crystal  symmetry  case  theory  specific surface energy [J/m^2]
Ca₂TeI₂  #166  (0001)-oriented surface  r2SCAN+rVV10  0.09
SrMgPd2Ag  Pmmn  (001) surface  r2SCAN  0.80